Computed values

compound	case	theory	remark	result
5-layer stack of MoS2 in AbA CaC AbA CaC AcA stacking	registry given bottom first, anions in caps	r2SCAN+rVV10	not checked against measurements	average electrostatic potential at the atoms of layer 2 relative to those of layer 1 (layers numbered from the bottom) 61.8 mV; transferred electron density Δn from layer 1 (lower) to layer 2 (upper) -1.81 ×10¹² cm⁻²; average electrostatic potential at the atoms of layer 3 relative to those of layer 2 (layers numbered from the bottom) -54.2 mV; transferred electron density Δn from layer 2 (lower) to layer 3 (upper) 1.81 ×10¹² cm⁻²; average electrostatic potential at the atoms of layer 4 relative to those of layer 3 (layers numbered from the bottom) 54.0 mV; transferred electron density Δn from layer 3 (lower) to layer 4 (upper) -1.78 ×10¹² cm⁻²
one Hf-for-Si substitution 6.1 Å deep in CoSi2(111) with Si termination	-	r2SCAN+rVV10 on rescaled rev-vdW-DF2 geometries	the same calculation in rev-vdW-DF2 missed its lab check on pure metals; the thin clean slab is slightly more stable with its upper planes slid	substitution energy of Hf for Si relative to bulk Hf and bulk Si 0.60 eV